Computed values

With MACE-MPA-0 (machine-learned potential), we obtain for tetragonal PdLaGe₂Si [I4mm, #107] a volume of 20.0 Å³ per atom.
With GGA-PBEsol, we obtain for RbNaMgSe2 [I-4m2] a volume of 28.3 Å³ per atom.
With SevenNet-0 (machine-learned potential), we obtain for Cu2GeTe3 [Cm] a volume of 27.5 Å³ per atom.
With r²SCAN, we obtain for tetragonal CaSrF₄ [P4/mmm, #123] a volume of 14.9 Å³ per atom.